DFT results

[r2SCAN on HSE06 geometries] monoclinic hafnium(IV) oxide in P21/c, #14, Si–Cu complex (Si_Hf–Cu_i), charge 0, spin 1/2, about C1 symmetry, nucleus: O with 1 Cu at 2.08 Å and 3 Hf at 2.11 to 2.17 Å, 2.08 Å from the atom with the most spin (remark: the sign means little, as η is near 1): eQV_zz/h at the ¹⁷O nucleus = -2.01 MHz